When gaseous MoI5 (name: molybdenum pentaiodide) is calculated with CCSD(T)//ωB97X-D3(BJ) (remark: not checked against measurements; a ground state's spin is unsure), the adiabatic IE with rearrangement upon ionization is 8.07 eV.

We ran ωB97M-V//ωB97X-D3(BJ) on gaseous (CH3)2CHNC(CH3)NH (remark: not checked against measurements) and found that its adiabatic IE with rearrangement upon ionization is 5.63 eV.

When gaseous CH3C(O)CHC(CH2)OH is calculated with ωB97M-V//ωB97X-D3(BJ) (remark: not checked against measurements), the adiabatic IE with rearrangement upon ionization is 8.38 eV.

We ran PBE0-D3(BJ)//ωB97X-D3(BJ) on gaseous MoCl4(OiPr) (name: tetrachloro(isopropoxo)molybdenum) (remark: not checked against measurements; the ion is at best metastable) and found that its adiabatic IE is 8.40 eV.

When gaseous VCl (name: vanadium monochloride) is calculated with CCSD(T)//ωB97X-D3(BJ) (remark: not checked against measurements), the adiabatic IE is 7.35 eV, the EA_v is 1.26 eV, the adiabatic electron affinity is 1.29 eV and the vertical photodetachment energy of the anion is 1.33 eV.

We ran B2GP-PLYP-D3(BJ)//ωB97X-D3(BJ) on gaseous Ni(MeCp) (name: (methylcyclopentadienyl)nickel) (remark: this method's mean absolute error is over its lab check's limit; a ground state's spin is unsure) and found that its adiabatic IE is 7.19 eV.

We ran CCSD(T)//ωB97X-D3(BJ) on gaseous ScF2 (name: scandium difluoride) and found that its adiabatic IE is 7.03 eV.

We ran ωB97M-V//ωB97X-D3(BJ) on gaseous PMe(NHMe) (name: methyl(methylamido)phosphorus) (remark: not checked against measurements) and found that its adiabatic IE is 6.34 eV.